First-principles data

| crystal | system | functional | remark | relative energy with respect to the ferroelectric Pca2_1 film [meV per formula unit] |
|---|---|---|---|---|
| tetragonal (P42/nmc) HfO2 | clamped to the polar phase's (111) plane at +1% biaxial strain, in its own lowest orientation | LDA | the same calculation in r2SCAN+rVV10 missed its lab check | 67.2 |
| antipolar orthorhombic (Pbca) Hf0.5Zr0.5O2 | clamped to the polar phase's (111) plane at 0% biaxial strain, in its own lowest orientation, one quasi-random Hf16Zr16O64 cell | LDA | not checked against measurements | -15.3 |